With r²SCAN+SOC, we obtain for PdTe2 (P-3m1) an electronic density of states near the Fermi level (within about 0.4 eV) of 0.458 states/eV per atom. Calculations on a gold-on-mercury substitution (AuHg) in Na₃HgF₆ (R3) (1 of 4 replaced) with vdW-DF3-opt1 (remark: doubtful: the average over energy may be far from the value at the Fermi level itself, and can even change the other way) yield an electronic density of states near the Fermi level (within about 0.4 eV) of 0.506 states/eV per atom. With MS-B86bl, we obtain for Mg₃ScZr₂ (C2/m) an electronic density of states near the Fermi level (within about 0.4 eV) of 0.894 states/eV per atom. Calculations on a neutral Sn-on-Ni antisite in NiSn2 (Fm-3m) (24-atom cell) with PBEsol (remark: doubtful) yield an electronic density of states near the Fermi level (within about 0.4 eV) of 0.480 states/eV per atom. With rSCAN, we obtain for W₂Si (I4/mcm) an electronic density of states near the Fermi level (within about 0.4 eV) of 0.550 states/eV per atom. With AM05, we obtain for AgCu₅Zn₄ (P4/mmm) (remark: doubtful) an electronic density of states near the Fermi level (within about 0.4 eV) of 0.233 states/eV per atom. Calculations on Ta substituting for Y (site 1 of 2) in YSi3 (I4/mmm) (1 in 8) with PBEsol+U yield an electronic density of states near the Fermi level (within about 0.4 eV) of 0.393 states/eV per atom. Calculations on Co4Hf2SiGe3 (Amm2) with r²SCAN yield an electronic density of states near the Fermi level (within about 0.4 eV) of 0.563 states/eV per atom and an E_mix (ref. Co₂HfSi₂ and Co₂HfGe₂, both I4/mmm) of 0.010 meV atom⁻¹. Calculations on a tin-on-platinum substitution (SnPt) in Pt₂CuAl (P4/mmm) (1 of 16 replaced) with HSE06 yield an electronic density of states near the Fermi level (within about 0.4 eV) of 0.218 states/eV per atom. Calculations on a neutral vacancy on the calcium sublattice (VCa) (site 1 of 2) in Ca₂Au₂AsSb (P3m1) (24-atom host supercell) with HSE06 yield an electronic density of states near the Fermi level (within about 0.4 eV) of 0.192 states/eV per atom. Calculations on Cr2B (I4/mcm) with r²SCAN+rVV10 yield an electronic density of states near the Fermi level (within about 0.4 eV) of 0.743 states/eV per atom. Calculations on a lead-on-hafnium substitution (PbHf) (site 2 of 2) in Hf₃Ta₂NbC₆ (P3̄m1) (1 of 9 replaced) with HSE06 yield an electronic density of states near the Fermi level (within about 0.4 eV) of 0.236 states/eV per atom. Calculations on a neutral Al vacancy (site 1 of 2) in NbPt12Al3 (P4/mmm) (32-atom cell) with r²SCAN yield an electronic density of states near the Fermi level (within about 0.4 eV) of 0.543 states/eV per atom. Calculations on Sc7P3 (P63mc) with HSE06 yield an electronic density of states near the Fermi level (within about 0.4 eV) of 0.598 states/eV per atom. With HSE06, we obtain for Sn₅Ge₅Si₂ (Cm) an electronic density of states near the Fermi level (within about 0.4 eV) of 0.033 states/eV per atom. Calculations on TaNi₂AlGe₂ (I4mm) with SCAN yield an electronic density of states near the Fermi level (within about 0.4 eV) of 0.380 states/eV per atom.